Task: estimate the r2SCAN+rVV10 result for K on free-standing graphene with a quadruple vacancy formed by removing one C and its three nearest neighbours (activated state for permeation through the membrane) (remark: the spin state depends on the k-mesh).
Answer: Hirshfeld moment of K 0.01 μB and net spin moment 0.93 μB